First-principles data

Q: What does PBEsol, with HSE06's band energies give for Mg2C3 [C2/m]?
A: The acoustic phonons' share of the holes' resistance, to the nearest 5% is 25 %, the momentum relaxation time of holes is 19 fs, the hole mobility from full matrix elements, along the best axis is 63 cm²/(V s), the size of the Seebeck coefficient with 10¹⁸ holes per cm³, by that model is 520 μV/K, the holes' density-of-states mass on HSE06's bands is 2.19 mₑ and the weighted hole mobility, the mobility times the density-of-states mass to the power 3/2 is 94 cm²/(V s).

Q: What does HSE06 give for Mg$_2$Ga$_2$Te$_5$ [C2]?
A: The calculated band gap is 2.3 eV.

Q: What does HSE06 give for ScAl$_3$C$_3$ [P6$_3$/mmc]?
A: The calculated band gap is 0.8 eV.

Q: What does r2SCAN, from the optical spectrum give for LaPd2Te2 [Pnma]?
A: The plasma energy of the free electrons is 2.54 eV.

Task: estimate the HSE06+D3 result for In$_4$Se [I4/m].
Answer: volume 24 Å³ per atom

Task: estimate the Boltzmann equation in r2SCAN result for Mg2NiTa2O8 [C2/m] (temperature: 300, grain: 50).
Answer: mean width of the phonons, as a share of their frequency, at 300 K by the Boltzmann equation in r2SCAN 2.54 % and share of the lattice thermal conductivity that is tunnelling between modes at 300 K by the Boltzmann equation in r2SCAN 4.45 %

Q: What does r2SCAN+rVV10 give for a (111) slab of ordered GaSb$_{0.75}$As$_{0.25}$ [P$\bar{4}$3m] (remark: may be polar)?
A: The surface energy is 0.9 J/m².

Q: What does HSE06 give for Cu$_2$SnBr$_6$ [R$\bar{3}$]?
A: The calculated band gap is 1.7 eV.

Task: estimate the r2SCAN, with independent particles result for beta-calcium metal.
Answer: film's extinction coefficient k at 365 nm 0.88 and film's refractive index n at 365 nm 0.67

Q: What does r2SCAN give for a (11$\bar{2}$0) slab of TiCo$_3$Ga$_2$ [P$\bar{3}$m1]?
A: The work function is 4.6 eV.

Task: estimate the r2SCAN result for NaCuGe [I4/mmm].
Answer: shear modulus 25 GPa and Young's modulus 63 GPa

Task: estimate the r2SCAN, of the electrons alone, at long wavelengths result for niobyl phosphate (NbO(PO$_4$)) [Cc].
Answer: birefringence 0.161 and refractive index 1.919